Calculations on a V_{As} center in zinc-blende AlAs (F-43m, no. 216) (total magnetic moment 0 μB for q = +1 and 1 μB for q = 0) with HISS (remark: one charge is never the lowest (negative U); this method missed its lab check) yield a (0/+) charge transition level above the VBM of 1.69 eV and a (0/+) charge transition level below the CBM of 0.69 eV.